According to r2SCAN+rVV10, a free-standing α-PbO2-type (Pbcn) GeO2(001) slab with 10 cation layers (indexed on a 4.3 × 5.3 × 4.8 Å cell, bare) (remark: not checked against measurements) has a mean effective coordination number CN_eff for cation plane 1 from the top surface and its counterpart from the bottom surface of 4.0, a mean effective coordination number CN_eff for cation plane 2 from the top surface and its counterpart from the bottom surface of 6.0, a mean effective coordination number CN_eff for cation plane 3 from the top surface and its counterpart from the bottom surface of 6.0, a mean effective coordination number CN_eff for cation plane 4 from the top surface and its counterpart from the bottom surface of 6.0 and a mean effective coordination number CN_eff for cation plane 5 from the top surface and its counterpart from the bottom surface of 6.0. At the PBEsol on r2SCAN+rVV10 geometries level, a zero-bias MIM junction of FE Hf0.5Zr0.5O2(001) (Pca2_1) with W(110) on both sides (8 cation planes thick, ordered alloy, bcc W strained to fit the film, abrupt single-domain model, polarization counted from cubic fluorite, with 1/2 H added for each outermost cation at its top interface, polarized toward the top interface) (remark: not checked against measurements; includes any change in the interface's reconstruction) shows an energy change from the stoichiometric interface (relative to H2 at 0 K, uncorrected) of -0.68 eV per H added. According to r2SCAN+rVV10//rev-vdW-DF2, orthorhombic WF6 (remark: not checked against measurements; has imaginary modes) has a G_f at 200 °C vs. solid W and F2 gas at 1 bar (harmonic) of -2.584 eV per atom, a G_f at 300 °C vs. solid W and F2 gas at 1 bar (harmonic) of -2.523 eV per atom and a G_f at 400 °C vs. solid W and F2 gas at 1 bar (harmonic) of -2.462 eV per atom. According to RPBE on r2SCAN geometries, the recoil ejection of N from the surface of bare AlN(10-10) slab (kick 25° from the outward normal at a random open azimuth to the N atom, which has 3 N-Al bonds to the surface and is outermost, 0.93 nm² cell at 0 K) (remark: not checked against measurements) has an unrelaxed removal energy of neutral N (all atoms fixed) of 8.42 eV. At the RPBE//r2SCAN+rVV10 level, the reaction O-H* + O-AlEt2* → (O)2AlEt* + C2H6 (later ligand exchange; following O-H* + AlEt3 → O-AlEt2* + C2H6; the grafted Al is bonded to one O and one OH of the surface) on amorphous SiO2 with 4.1×10¹⁴ OH/cm² (1.45 nm² cell) (remark: not checked against measurements; one patch of a glass that a learned potential made) shows an E_rxn to fully separated products of -1.28 eV, a reaction energy ΔE before by-product desorption, products adsorbed of -1.04 eV and a product desorption energy of -0.24 eV. According to ωB97M-V/SMD//B3LYP-D4 with no outer waters, the aqueous conversion of [Ag(C2O4)(H2O)2]⁻ (roughly tetrahedral, singlet, ligand bound by 2 carboxyl O) to [Ag(C2O4)(H2O)]⁻ (T-shaped, singlet, ligand bound by 2 carboxyl O) (balanced by liquid water; ligand, in any protonation state: oxalate) (remark: not checked against measurements) has a standard-state Gibbs free energy change (25 °C) of 4.0 kJ/mol. At the transition-state theory on r2SCAN+rVV10 (no better than guessing on published processes) level, the initial uptake of HfCl4 with no inhibitor on bare Ru(0001) versus amorphous HfO2 with 6.7 OH per nm² (precursor at 10 Pa) (remark: this method missed its lab check on sticking probabilities; first steps on ideal surfaces, not a film's selectivity; one patch of a glass that a learned potential made; this approach missed its lab check on selectivity; uptake on HfO2 may be too high; uptake on Ru(0001) may be too high) shows a log10 of the Ru(0001)/HfO2 uptake rate ratio at 150 °C of 0.0, a log10 of the Ru(0001)/HfO2 uptake rate ratio at 250 °C of 0.0 and a log10 of the Ru(0001)/HfO2 uptake rate ratio at 350 °C of 0.0. According to rev-vdW-DF2//r2SCAN+rVV10, the reaction PhSH → SPh* + H* (by S-H scission, opening one of the surface's Si-N bonds; PhSH = benzenethiol) on a-Si3N4 surface bearing 4.3 NH2 groups and 4.3 NH groups per nm² (1.16 nm² cell) (remark: not checked against measurements; its edge-sharing tetrahedra may be unusually reactive; one patch of a glass that a learned potential made; the slab has a lower form) has a ΔE, separated reactants → adsorbed products, annealed surface of -0.66 eV. At the ωB97M-V/SMD//B3LYP-D4 with no outer waters level, aqueous [VOF2(H2O)3]⁺ (distorted octahedral, singlet) shows a WBI of the V-F bond of 0.80, a Wiberg bond index (WBI) of the V–oxo bond of 2.21, a min. V–O(aqua) Wiberg bond order (WBO) of 0.18 and a max Wiberg BO for V–aqua bonds of 0.36. At the r²SCAN level, the Σ5 (310)[001] symmetric tilt coincidence-site-lattice boundary in CsCl-type NiAl with Ta occupying the Al site (substituting for Al 1.3 Å from the boundary plane, one solute atom per 0.78 nm²) (remark: not checked against measurements) shows a segregation energy from substitutional solution in the NiAl bulk (negative when the solute is bound) of 0.31 eV. At the ωB97M-V//ωB97X-D3(BJ) level, the gas-phase dissociation BF3(SMe2)⁺ (in loosely held pieces) → BF2(SMe2) + F⁺ (remark: not checked against measurements) shows a ΔE_diss(0 K) of 15.88 eV. At the ωB97M-V//ωB97X-D3(BJ) level, the gas-phase dissociation thd → (CH3)3CC(O)CHCO + tBu (parent molecule: the neutral radical of the 2,2,6,6-tetramethyl-3,5-heptanedionato ligand) (remark: not checked against measurements) shows a ΔE_diss(0 K) of 0.87 eV. At the LAK on r2SCAN geometries level, an O atom (bonded to 2 In and 2 Zn; 3.66 Å from the defect) at an O vacancy holding one H (charge -1; as H on metal; the missing O was bonded to 2 In and 1 Zn; nearest metals In at 1.4 Å, In at 2.4 Å, Zn at 2.6 Å, Ga at 3.1 Å and In at 3.7 Å) in low-density amorphous InGaZnO4 (4.75 g/cm³) (remark: such values missed their lab check; a learned potential made the glass; metals trap two of the electrons, and in HSE06 such forms are almost never as stable as charge +1) shows a ¹⁷O C_Q of 2.24 MHz. At the DD-PBE0 on HSE06 geometries level, the complex formed by a missing silicon atom and a phosphorus-on-silicon substitution (V(Si)–P(Si)) in 4H-SiC (4H polytype, charge 0, spin 3/2, on the hexagonal site of Si and the quasi-cubic site of Si, about Cs symmetry, nucleus: Si with 4 C at 1.84 to 1.91 Å, 1.84 Å from the atom with the most spin, mean of 2 alike) shows a net unpaired spin inside the atomic Voronoi polyhedron of 0.012 electrons. At the r²SCAN level, Ir on Hf's site in monoclinic HfO2 (space group P21/c) (charge -3, atom: Hf with 7 O at 2.06 to 2.32 Å and 1 Ir at 2.66 Å, 2.7 Å from the defect) shows a Hf Bader charge q (ground state) of 2.54 e and a defect-induced change in the Bader charge on hafnium of -0.11 e. At the ωB97M-V//ωB97X-D3(BJ) level, the product complex of the gas-phase reaction Hf(CH3O)3Cp + HOSiH2OSiH2OH → Hf(OSiH2OSiH2OH)(CH3O)2Cp + CH3OH (singlet; second reactant: a molecular model of a pair of neighbouring silanols; surface modeled: silica) (remark: not checked against measurements) shows a H_rel (298 K, separated reactants as zero) of -104.7 kJ/mol. According to optB88-vdW//rev-vdW-DF2, the elementary step SiH2N(C(CH3)(NCH3))(CH3)* → SiHN(C(CH3)(NCH3))(CH3)* + H* on NiSi(111) with mixed Ni/Si termination (remark: not checked against measurements; the surface itself rearranges) has a surface reaction energy ΔE, each adsorbate in its own cell of -0.23 eV. At the RPBE//rev-vdW-DF2 level, *NH2NH → *NH2N + *H over Mo(110) (remark: not checked against measurements) shows a surface reaction energy ΔE, each adsorbate in its own cell of -0.60 eV. According to PBEsol on rescaled r2SCAN geometries (VASP), the As vacancy at the intrinsic stacking fault on (111) in GaAs (space group F-43m, no. 216) (charge +1, relative to its site in the bulk on the polar fault's lower-energy side) (remark: not checked against measurements; uncertain by about 0.005 eV from the potential step across the fault) has a site energy E_site in hexagonal (ABA) stacking at a distance of 0.4 Å from the central plane of the fault in the anion-face direction of -0.095 eV and an E_seg (hexagonal stacking, 2.9 Å from the fault midplane toward the cation face) of 0.002 eV. At the scalar-relativistic CCSD(T) level, an isolated neutral Al–K atom pair (lowest electronic state found, spin-unrestricted) (remark: unlike r2SCAN's) shows a net unpaired electron count at an internuclear distance of 0.15 Å of 0.00, a net unpaired electron count at an internuclear distance of 0.5 Å of 2, a net unpaired electron count at an internuclear distance of 0.6 Å of 2, a net unpaired electron count at an internuclear distance of 0.7 Å of 2 and a net unpaired electron count at an internuclear distance of 0.8 Å of 2. At the r2SCAN-D4//ωB97X-D3(BJ) level, the gas-phase dissociative ionization e⁻ + C2Cl4 → CCl2CCl + Cl⁺ + 2 e⁻ (parent molecule: tetrachloroethylene) shows a thermodynamic threshold energy at 0 K of 16.68 eV. At the r2SCAN+rVV10//rev-vdW-DF2 level, SiClF2 adsorbed on Si-terminated Mo3Si(110) (remark: the same calculation in rev-vdW-DF2 missed its lab check) shows a formation energy referenced to gas-phase HF, SiH4, HCl and H2 of -4.62 eV. According to r2SCAN+rVV10//rev-vdW-DF2, the reaction CH3CHC* → CH2CHC* + H* on Si-terminated NiSi2(111) (remark: the same calculation in rev-vdW-DF2 missed its lab check) has an E_a from the adsorbed reactant of 1.13 eV. According to r2SCAN+rVV10, EtI adsorbed on TiN(111), with a full layer of O in the places of the next N, and H on one O in three (coverage 1.08 per nm², intact) (remark: an idealized termination) has an E_def(surface) of 0.01 eV, a deformation energy of the adsorbate of 0.00 eV, a ΔE_int of the deformed adsorbate and slab of -0.57 eV and a ΔE_c,nl on adsorption (nonlocal dispersion term) of -0.29 eV. At the r2SCAN with HSE06 band edges level, B on Hf's site in HfZrO4 (space group P21) (an ordered alloy) (remark: the carriers may be the host's own; a charge may not be stable; a further charge may be stable; this method missed its lab check) shows a most positive stable charge state of 3 e. At the PBEsol on r2SCAN+rVV10 geometries level, an orthorhombic (Pca2_1) Hf0.5Zr0.5O2(001) ferroelectric capacitor with Ti-terminated TiN(111) electrodes at zero bias (8 cation planes thick, ordered alloy, rock-salt TiN strained to fit the film, abrupt single-domain model, polarization counted from cubic fluorite, with 1/6 O added for each outermost cation at its top interface, at the bottom electrode) (remark: the same calculation in r2SCAN+rVV10 missed its lab check; sensitive to spin; includes any change in the interface's bonding) shows a ferroelectric modulation of the electron barrier height (polarisation away from minus towards the electrode) of 0.26 eV. According to rev-vdW-DF2, SiCl3N(C(CH3)(NCH3))(CH3) adsorbed on Ru/Si-terminated CsCl-type RuSi(110) (remark: this method missed its lab check; an adsorbed state has a lower form, perhaps behind a barrier; a lower, chelated state may have been missed) has a ΔE_ads (negative for stable adsorption) of -0.62 eV and a formation energy relative to CH4(g), NH3(g), SiH4(g), HCl(g) and H2(g) of 0.84 eV. At the r²SCAN level, an In atom (neighbours O at 2.14, 2.15, 2.15, 2.15, 2.18 and 2.46 Å; nearest metal In at 3.23 Å; 3.75 Å from the defect) at interstitial H (charge 0; as H on metal; nearest metals Zn at 1.7 Å, In at 2.7 Å, In at 2.9 Å, Zn at 2.9 Å and In at 3.5 Å) in amorphous In-Ga-Zn-O (In:Ga:Zn = 5:1:3) (remark: a learned potential made the glass; the structure isn't a minimum in HSE06; this form is never the stable one in HSE06) shows a s-channel spin population in the atom's projector augmented-wave sphere of -0.001 electrons, a p-electron spin moment of the atom within its PAW sphere of -0.001 electrons and a d-orbital spin population in the atom's PAW sphere of 0.001 electrons. At the harmonic transition-state theory on r2SCAN+rVV10//rev-vdW-DF2 level, SiF2I2* -> SiF2I* + I* on RhSi(011) with the MnP structure, Si-terminated, in the b < a < c setting (remark: the same calculation in rev-vdW-DF2 missed its lab check on barriers) shows a decadic logarithm of the forward rate coefficient in s⁻¹ at 200 °C of 10.0, a decadic logarithm of the forward rate coefficient in s⁻¹ at 300 °C of 10.6, a decadic logarithm of the forward rate coefficient in s⁻¹ at 400 °C of 10.9, a base-10 logarithm of the per-site reverse rate constant in s⁻¹ at 300 °C and unit coverages of -3.7 and a log10 of the reaction probability per gas-surface collision at 300 °C of -0.5. At the harmonic transition-state theory on optB88-vdW//rev-vdW-DF2 level, the reaction SiHF* → SiH* + F* on W(110) (remark: the same calculation in rev-vdW-DF2 missed its lab check on barriers) shows a decadic logarithm of the forward rate coefficient in s⁻¹ at 200 °C of 4.3, a decadic logarithm of the forward rate coefficient in s⁻¹ at 300 °C of 5.7, a decadic logarithm of the forward rate coefficient in s⁻¹ at 400 °C of 6.7 and a base-10 logarithm of the per-site reverse rate constant in s⁻¹ at 300 °C and unit coverages of 7.2. At the rev-vdW-DF2 level, the reaction SiCl3* → SiCl2* + Cl* on Ru(0001) (remark: this method missed its lab check) shows an E_a from the adsorbed reactant of 0.13 eV. According to r2SCAN+rVV10//PBE0-D3(BJ), the gas-phase reaction Zn(C2H5)(dmap) → Zn(C2H5)(CH3) + CH3N(CH3)CH2CHO (dmap: 1-dimethylamino-2-propoxide) (remark: the same calculation in ωB97M-V missed its lab check on main-group barriers) has a one-step enthalpy of activation, 298 K of 182.2 kJ/mol.